First-principles data

r2SCAN gives NiCo3Al2 in P4/mmm a computed E$_{g}$ of 0.00 eV. PET-MAD-S 1.6 (machine-learned potential) gives hexagonal Fr$_{2}$ZnCdAs$_{2}$ in P$\bar{6}$m2 (periodic 2/2 multilayer) an elastic stiffness constant C$_{44}$ of 9.88 GPa, a ν (Hill average) of 0.274, an isotropic aggregate V$_{P}$ of 2.883 km s⁻¹, a S-wave velocity of the polycrystalline material of 1.608 km s⁻¹ and a Debye temperature from elastic constants of 164.0 K. PET-OMAD-S+D3(BJ) (machine-learned potential) gives rhombohedral ZrTiSe$_{2}$H$_{2}$Br$_{2}$ in R3m (periodic 1/1 multilayer) an E$_{form}$ of -1.17 eV atom⁻¹. HSE06 predicts that YGe3 in Cmcm has a volume per atom of 20.5 Å³ per atom. LDA predicts that a 2D sheet of TaNbCSe$_{2}$ (parallel-stacked bilayer, Se on top of Nb) (remark: doubtful) has a DOS within ~0.2 eV of E$_{F}$ of 0.232 states/eV per atom. HSE06 predicts that TaNbAsP in Cm (1 + 1 superlattice) has a computed E$_{g}$ of 0.00 eV. r2SCAN predicts that monoclinic CaPbCu$_{4}$O$_{6}$ in P2$_{1}$/m (periodic 2/2 multilayer) has an E$_{form}$ of -1.16 eV atom⁻¹. GW (G0W0@HSE06) gives Ba2CPNIBr in Cm (1 + 1 superlattice) a strong-absorption edge at α = 10 × 10⁴ cm⁻¹ of 4.818 eV, a reflectance (589 nm) of 9.901 %, a refractive index at 589 nm of 1.918, an imaginary part of the refractive index at 589 nm of 0.000, a refractive index at 193 nm of 2.023 and an imaginary part of the refractive index at 193 nm of 0.737. r²SCAN+rVV10 predicts that hexagonal MoP in P6$_{3}$/mmc (remark: doubtful: it includes the strain energy of another functional's geometry) has an E$_{form}$ of -0.66 eV atom⁻¹. PBEsol predicts that monoclinic Cs$_{2}$CAs$_{2}$ in C2/m (remark: doubtful) has a directional harmonic mean hole mass ⟨1/m$_{h}$*⟩⁻¹ of 0.949 m0. In the lab, KCl (Fm-3m) shows an electronic permittivity of 2.13 (NaCl type) and a refractive index of 1.48 (at 1030 nm). PBEsol predicts that KCl has a direction-averaged optical dielectric constant of 2.383, a directionally averaged long-wavelength refractive index of 1.544 and a Δn (n$_{e}$ − n$_{o}$) of 0.000. PBEsol+DMFT gives a 2D sheet of Ni$_{2}$AsSe$_{2}$ (bilayer, parallel stacking, Se over Se) a computed E$_{g}$ of 0.00 eV.